When ordered Hf0.5Zr0.5CoNiIn [P-4m2, tetragonal] is calculated with BEEF-vdW (remark: doubtful), the mixing energy relative to HfCoNiIn and ZrCoNiIn in the F-43m structure is 0.656 meV atom⁻¹.